Crystal, Case, Method, Remark, E(0/-1) − EV in terms of the 4H-SiC valence band edge [eV]
substitutional S on the C site near the SiO2/4H-SiC(11-20) interface, 2.2 Å into the 4H-SiC from interface 1, HSE06, one site in one model; one charge is only metastable; this method missed its lab check, 3.52